Calculations on the band of the O-H stretch of OH bonded to Si (one mode per cell) at the reacting site before the step O-MoOCl3* + NH3 → O-MoOCl2(NH2)* + HCl (earlier: MoOCl4 binds at O-H and loses Cl as HCl) on α-cristobalite SiO2(101) with 4.9 single silanols per nm² (1.6 nm² cell) with DFT-PBEsol yield a mean bond distance of the stretching bonds of 0.973 angstrom.